According to r2SCAN+rVV10, layered perovskite Sr<sub>3</sub>Ti<sub>2</sub>O<sub>7</sub> (Ruddlesden-Popper type) with Hf occupying 2 of the Ti sites in every 2 formula units (lowest arrangement found, stress-free, space group Cc) (remark: not checked against measurements) has a largest O displacement magnitude u<sub>max</sub> from ideal positions of 0.49 Å.